Calculated properties

Task: estimate the ωB97X-D3(BJ) result for an intermediate of the gas-phase ligand exchange WOF4 + BCl3 → WOClF3 + BCl2F (singlet, with both the old and the new bonds).
Answer: B-F distance (bond that the reaction forms) 1.57 Å and B-F Mayer bond order (bond that the reaction forms) 0.61

Q: What does ωB97X-D3(BJ) give for an intermediate of the gas-phase ligand exchange PtF6 + BCl3 → PtClF5 + BCl2F (triplet, whose only reacting bonds are the old Pt-F and the new B-F)?
A: The B-F distance (bond that the reaction forms) is 1.52 Å and the B-F Mayer bond order (bond that the reaction forms) is 0.74.

Q: What does ωB97X-D3(BJ) give for the pre-reactive complex for gas-phase ligand exchange between MoF5 and BCl3 to form MoClF4 and BCl2F (doublet state)?
A: The B-F distance (bond that the reaction forms) is 3.41 Å and the B-F Mayer bond order (bond that the reaction forms) is 0.00.